crystal & symmetry & theory & remark & ΔE_f [eV per atom] \\
\hline
ordered Sc₀.₇₅Ga₀.₂₅N & R-3m & SevenNet-l3i5 (machine-learned potential) & - & -1.47 \\
NiCuAl & Imm2 & DFT (PBEsol) & doubtful: it includes the strain energy of another functional's geometry & -0.35 \\
ordered In₀.₇₅Ga₀.₂₅Te & P3m1 & PBE+D3 & doubtful: it includes the strain energy of another functional's geometry & -0.34 \\
NbNi₂Si₄Zr & Pmmm & PET-OMat-S (machine-learned potential) & - & -0.24 \\
Pt₂Ru₃ & I4/mmm & SevenNet-0 (machine-learned potential) & - & 0.08 \\
Ga₆N₅P & Cm & PBEsol+D3 & - & -0.62 \\
AsMn₂RbSe & I-4m2 & MACE-MPA-0 (machine-learned potential) & not the ground state & -0.22 \\
N₄Nb₃Zr & R-3m & DFT (PBE) & - & -1.19 \\
HfIr₂ & Fd-3m & PET-OMat-S (machine-learned potential) & - & -0.67 \\
ordered Sn₀.₂₅Si₀.₇₅O₂ & C2/m & DFT (PBEsol) & doubtful: it includes the strain energy of another functional's geometry & -2.42 \\
Cu₄In & P-6m2 & r2SCAN meta-GGA & doubtful: it includes the strain energy of another functional's geometry & 0.24 \\
C₄GeSi₃Sn₂ & R3m & DFT-LDA & - & 0.45 \\
C₂PbSi & R3m & SevenNet-l3i5 (machine-learned potential) & - & 0.84 \\
BrCaPPb & Pmm2 & AM05 & - & -0.75 \\
Al₅As₂InSb₄ & P3m1 & DFT (PBEsol) & - & -0.18 \\
Ag₂NiSn & F-43m & DFT-LDA & - & 0.02 \\